dissociation of adsorbed CH<sub>3</sub>CHCH<sub>2</sub> into adsorbed CH<sub>2</sub>CHCH<sub>2</sub> and adsorbed H on the Si-terminated (011) surface of PtSi (b < a < c setting) precovered with 15.8 Si per nm², cell cross-section 1.58 nm^2
functional: harmonic transition-state theory on r²SCAN+rVV10//rev-vdW-DF2
remark: the same calculation in rev-vdW-DF2 missed its lab check on clean surfaces' barriers; the surface itself rearranges; the layer rearranges into a lower form than its reference; an adsorbed state may be short-lived; the barrier may be too high, as the path starts above the reactants' lowest state; the search may have missed a lower arrangement of the layer
common logarithm of the rate constant of the back reaction in s⁻¹ per site, at 300 °C and unit coverages: -1.9

wurtzite aluminium nitride, Pt on the Al site, total spin moment of 3 μB in the 0 charge state and 2 μB in the -1 charge state
functional: DD-r²SCAN
total mass-weighted distortion ΔQ (0/-1): 2.03 amu^½ Å
maximum atomic displacement between charge states 0 and -1: 0.16 angstrom

the reaction NH3* → NH2* + H* on Mo(110) precovered with 2.3 acac per nm², 1.75 nm² cell, acac: acetylacetonate
functional: harmonic transition-state theory on optB88-vdW//rev-vdW-DF2
remark: the same calculation in rev-vdW-DF2 missed its lab check on clean surfaces' barriers; the layer has a lower arrangement that the search missed
log10(k<sub>1</sub>/s⁻¹), forward step, T = 200 °C: 3.4
log10(k<sub>1</sub>/s⁻¹), forward step, T = 300 °C: 5.1
log10(k<sub>1</sub>/s⁻¹), forward step, T = 400 °C: 6.3

diffusion of the pair of substitutional Ti and a vacancy on Ni sites along the Σ5 (310)[001] symmetric tilt grain boundary in CsCl-type NiAl
functional: RPBE
remark: not checked against measurements; a path might leave an antisite behind; may depend on the cell's width; a lower path may exist
migration barrier along [1-30]: 3.81 eV
lowest-direction migration energy relative to bulk: -0.76 eV
migration barrier in the easiest direction minus the bulk's, plus the segregation energy: -2.48 eV

isolated Ir adatom at the B-type step (triangular microfacet) on Pt(111)
functional: transition-state theory on PBEsol
remark: the same calculation in r2SCAN+rVV10 missed its lab check on barriers; functionals disagree on its spin
edge-diffusion jump rate per path along the base of the step at 25 °C: 0.0095 s⁻¹
edge-diffusion jump rate per path along the base of the step at 100 °C: 6.9 s⁻¹
edge-diffusion jump rate per path along the base of the step at 250 °C: 13000 s⁻¹
edge-diffusion jump rate per path along the base of the step at 400 °C: 820000 s⁻¹

Zr diffusion in bulk Cu
functional: r²SCAN
remark: this method missed its lab check
substitutional Zr energy relative to the most stable Zr site there: 0.00 eV
energy of substitutional Zr paired with an Cu-site vacancy, relative to the lowest-energy Zr state there: 0.86 eV

TiO<sub>2</sub> in the rutile structure with V on 1 of the Ti sites and N on 1 of the O sites in 16 formula units, clamped single-domain crystal at 0 K, lowest-energy atomic arrangement found, optimized at zero stress, space group Cm, referred to ideal rutile axes a ≤ b
functional: DFT-LDA
remark: the same calculation in r2SCAN+rVV10 missed its lab check; the cell is polar, so this may be a frozen ferroelectric's response; undoped rutile TiO2 comes out much too soft
lowest eigenvalue of ε(0): 137
middle principal value of the diagonalised static permittivity tensor: 165
largest principal static dielectric constant: 253

alpha-quartz GeO2 in P3121, interstitial Ti, in the lowest form on its migration path
functional: DD-r²SCAN
remark: not checked against measurements
lowest principal value of the defect elastic dipole, q = +2, Fermi energy at the valence-band maximum (expansion positive): 1.1 eV
intermediate principal component of the defect elastic dipole in charge state +2, Fermi energy at the valence-band maximum, positive for a defect that expands the host: 5.7 eV
largest principal value of the elastic dipole tensor in charge state +2 with the Fermi level at the VBM (positive for lattice expansion): 7.4 eV

bare m-ZrO<sub>2</sub>(-111) surface, Cl atom (bonded to Si; Cl-Si 2.04 Å; one of 2 alike) of intact adsorbed Si2Cl6, areal coverage of 0.75 per square nanometer
functional: r²SCAN+rVV10
remark: at best metastable, as a reacted form is lower
height relative to the topmost heavy atom of the surface before adsorption: 4.0 angstrom

Si/Ti-terminated Ti<sub>5</sub>Si<sub>3</sub>(0001) with an adlayer of N atoms, cell cross-section 1.44 nm^2
functional: rev-vdW-DF2
remark: not checked against measurements; the program warned about an electronic state
average formation energy per adsorbed species at 0.7 per square nanometre, relative to N<sub>2</sub> in the gas phase: -4.34 eV

β-gallia in #12, defect pair of Sn on the Ga site and Zn on the Ga site, charge +1, spin 1/2, on the Ga site with 4 O at a mean 1.84 Å and the Ga site with 6 O at a mean 2.00 Å, about Cs symmetry, nucleus: Ga with 4 O at 1.83 to 1.87 Å, 4.44 Å from the atom with the most spin, mean of 2 alike
functional: DD-PBE0 on HSE06 geometries
nuclear quadrupole coupling constant (NQCC) of gallium-69: -15.1 MHz
local spin population from Voronoi analysis: 0.001 electrons

wurtzite gallium(III) nitride, B on the Ga site, neutral charge state
functional: r²SCAN + T-matrix
remark: not checked against measurements
lowest frequency of resonant phonon scattering, identified from phase shifts, sharp or broad: 7.6 THz